LDA run on Ti3Fe6In2Ga (space group Immm, #71) (remark: doubtful: it includes the strain energy of another functional's geometry) finished: TiFe2In–TiFe2Ga mixing energy (Fm-3m endmembers as reference) = 7.695 meV atom⁻¹